r2SCAN run on Rh5Sb (space group Cmmm, No. 65) finished: width of hyperbolic range = 0.00 eV, mean interband ε2 from 800 to 2500 nm = 75
r2SCAN+rVV10 run on Cs3Tl2Br7 (space group I4/mmm, No. 139) (remark: metallic, and in good metals electrons carry most of the heat) finished: bulk over shear modulus = 3.30, longitudinal sound speed = 2.40 km/s, transverse sound speed = 1.11 km/s, mean sound speed = 1.25 km/s, Debye temperature = 109 K, minimum lattice thermal conductivity = 0.22 W/(m K)
r2SCAN run on LaY5S6 (space group C2/m, No. 12) finished: states at the Fermi level per eV per atom of its element (La 5d) = 0.80, states at the Fermi level per eV per atom of its element (La 4f) = 0.22, states at the Fermi level per eV per atom of its element (Y 4d) = 0.76, states at the Fermi level per eV per atom of its element (S 3p) = 0.077
r2SCAN run on YZrRuIr (space group P4mm) finished: electrons per atom (filled shells, Ir 5d) = 8.1, band centre from the Fermi level (filled shells, Ir 5d) = -3.06 eV
r2SCAN+U run on Tutton salt Tl2Cu(SO4)2·6H2O finished: site moments (Cu) = 0.78 μB
r2SCAN+rVV10 run on Sr2YbAsCl3 (space group P4/mmm) finished: band centre from the valence band top (filled shells, As 4p) = -2.57 eV, electrons per atom (filled shells, Cl 3p) = 5.6, band centre from the valence band top (filled shells, Cl 3p) = -5.96 eV
r2SCAN+rVV10 shifted to the HSE06 gap run on BiCdO2At (space group P2_1/m, No. 11) finished: refractive index at long wavelengths = 2.42, electronic permittivity = 5.84, refractive index at 589 nm = 2.58, birefringence at long wavelengths = 0.164, birefringence at 589 nm = 0.193, onset of direct absorption at 1 per μm = 2.86 eV
r2SCAN run on HfCoAl (space group P-62m, No. 189) finished: reflectance (450 nm) = 53 %, reflectance (550 nm) = 58 %, reflectance (633 nm) = 56 %, reflectance (650 nm) = 55 %
r2SCAN+rVV10 run on Ag5PtCl12 (space group P-1) finished: volume = 22.8 Å³ per atom
r2SCAN run on Y2ReB6 (space group Pbam) finished: states at the Fermi level per eV per atom of its element (Y 4d) = 0.16, states at the Fermi level per eV per atom of its element (Re 5d) = 0.80, states at the Fermi level per eV per atom of its element (B 2p) = 0.084
r2SCAN run on LiCa2Pt4Ge3 (space group P-4m2) finished: states at the Fermi level per eV per atom of its element (Ca 3d) = 0.31, states at the Fermi level per eV per atom of its element (Pt 5d) = 0.48, states at the Fermi level per eV per atom of its element (Ge 4s) = 0.039, states at the Fermi level per eV per atom of its element (Ge 4p) = 0.61
r2SCAN run on ScZr4Zn (space group C2/c, No. 15) finished: field gradient Vzz (Sc) = -3.47 ×10²¹ V/m², field gradient's asymmetry (Sc) = 0.59, quadrupole coupling size (Sc) = 18.5 MHz, highest NQR line (Sc) = 3.81 MHz, field gradient Vzz (Zn) = -4.64 ×10²¹ V/m², field gradient's asymmetry (Zn) = 0.83
r2SCAN run on AgHfGe2O7 (space group C2) finished: volume = 13.2 Å³ per atom
r2SCAN + SOC run on KH3Se2O8 (space group P2_1/c, No. 14) finished: r2SCAN gap with the coupling = 4.50 eV
r2SCAN shifted to the HSE06 gap run on Ti2ON2 (space group P1, No. 1) finished: refractive index at long wavelengths = 3.01, electronic permittivity = 9.04, refractive index at 589 nm = 3.34, birefringence at long wavelengths = 0.086, birefringence at 589 nm = 0.140, onset of direct absorption at 1 per μm = 2.47 eV
r2SCAN+rVV10 run on C10H9Cl2HgN3 (space group P-1, No. 2) finished: mean Bader basin volume (Hg) = 21.1 Å³, mean Bader basin volume (C) = 10.1 Å³, mean Bader basin volume (N) = 12.8 Å³, mean Bader basin volume (H) = 5.8 Å³, mean Bader basin volume (Cl) = 31.7 Å³